Computed values

formula, space group, experiment, functional, energy above the ground-state hull [meV atom⁻¹], cohesive energy (E_coh) [eV/atom], ρ_calc [g/cm^3]
gadolinium pyrogermanate, "P41212, tetragonal", Gd2Ge2O7 (phase not stated): density 6.7 g/cm³, DFT (r2SCAN), 0.0, 6.03, 6.38